With r2SCAN+rVV10//rev-vdW-DF2, we obtain for the reaction CH3CH* → CH2CH* + H* on Si-terminated PtSi(011) (axes b < a < c) (remark: not checked against measurements) a surface reaction energy ΔE, each adsorbate in its own cell of -0.64 eV.